First-principles data

Within AM05, NNbV (P4/nmm) is found to have a formation energy of -0.96 eV/atom.
La3YSe8 (Cm) was studied in WC (remark: doubtful: it includes the strain energy of another functional's geometry), where its formation energy equals -1.68 eV/atom.
Al2Ga2P3Sb (C2) was studied in LDA, where its formation energy equals -0.40 eV/atom.
B2NiRe (Amm2) was studied in MACE-MPA-0 (machine-learned potential) (remark: doubtful: it relaxed to a cell whose proportions differ from the given one's by over 8%), where its formation energy equals -0.16 eV/atom.
O6SbSnTa (C2) was studied in HSE06, where its formation energy equals -1.94 eV/atom.
Mg2ScWS3O3 (P1) was studied in HSE06, where its formation energy equals -1.85 eV/atom.
Within r²SCAN+D3(BJ)-ATM, GaBAl4N6 (Cm) is found to have a formation energy of -1.30 eV/atom.
AlGaPtRu (F-43m) was studied in N12, where its formation energy equals -0.71 eV/atom.